At the optB88-vdW//rev-vdW-DF2 level, Mo(N(CH3)2)3 adsorbed on Si-terminated hexagonal MoSi2(10-11) (remark: the same calculation in rev-vdW-DF2 missed its lab check) shows a reaction energy to form it from solid molybdenum and gaseous CH4, NH3 and H2 of 4.19 eV.

According to DD-r2SCAN, a Se dopant on a C site in 4H-SiC (at a hexagonal (h) C lattice site, total spin moment 1 μB in the +1 charge state and 0 μB in the 0 charge state) has an ε(0/+1) − E_v of 2.93 eV and an E_c − ε(0/+1) of 0.57 eV.

According to rev-vdW-DF2, the reaction SiN(C(CH3)(NCH(CH3)2))(CH(CH3)2)* → iPr-amd* + Si* on Cu(111) (iPr-amd: N,N'-diisopropylacetamidinate) has a breaking N-Si bond distance at the TS of 2.79 angstrom, a ν‡ (magnitude of the imaginary frequency, fixed slab) of 61 cm-1, a net atomic Bader charges summed over the adsorbate in the transition state of -0.09 e and a zero-point energy correction to the forward activation energy of -0.07 eV.

At the r2SCAN on r2SCAN+rVV10 geometries level, a surface O atom (bonded to 2 Ti, and to Ti of the adsorbate; 1.2 Å below the adsorbate-free surface's top heavy atom) beside the adsorbed product of the step O-H* + O-Ti(NMe2)3* → (O)2Ti(NMe2)2* + HNMe2 (earlier: Ti(NMe2)4 binds at O-H and loses NMe2 as HNMe2) on hydroxylated anatase TiO2 (001) facet with 4.7 singly coordinated OH groups per nm² (at a coverage of 0.78/nm²) (remark: the real surface's full reconstruction is left out; the product may have lower forms) shows a net Bader charge of the oxygen atom in the ground state of -1.16 e and a QTAIM charge of O in the presence of the core hole, including the hole's charge of -0.76 e.

According to DFT (PBEsol), the band of the O-H stretch of OH bonded to Si (2 modes per cell) at the reacting site before the step O-H* + Si(nPr)Cl3 → O-Si(nPr)Cl2* + HCl on low-cristobalite SiO2(101) (single-silanol coverage: 4.9 nm⁻²) (cell area 1.6 nm²) (remark: such values missed their lab check in r2SCAN+rVV10) has an intensity-weighted band center in the harmonic approximation of 3588 cm-1.

At the DFT (r2SCAN) level, the 24 Zn atoms in amorphous In-Zn oxide (In:Zn = 2:1) (defect-free, quenched sample 1) (remark: such values missed their lab check; a learned potential made the glass) shows a mean absolute ⁶⁷Zn quadrupolar coupling constant C_Q over all sites of 20.2 MHz, a mean zinc-67 quadrupolar coupling magnitude C_Q for the 18 atoms with 4 oxygen nearest neighbours of 21.6 MHz and a mean zinc-67 quadrupolar coupling magnitude C_Q for the 6 atoms with 5 oxygen nearest neighbours of 16.2 MHz.

At the DFT (r2SCAN) level, tetragonal (P42/nmc) HfO2 with Al on 12.5% of the cation sites and compensating vacancies on 3.12% of the O sites (clamped to the polar phase's (111) plane at +2% biaxial strain, in its own lowest orientation, one quasi-random Hf28Al4O62 cell) (remark: not checked against measurements; the tetragonal cell is distorted, and is tetragonal only on average) shows an average high-frequency dielectric constant ε_∞ of 4.41.

At the ωB97X-D3(BJ) level, gaseous NFBr⁺ (singlet, cation of: bromofluoronitrogen) shows a net atomic charge of nitrogen in the Hirshfeld scheme of 0.22 e, a net atomic charge of fluorine in the Hirshfeld scheme of 0.17 e and a net atomic charge of bromine in the Hirshfeld scheme of 0.61 e.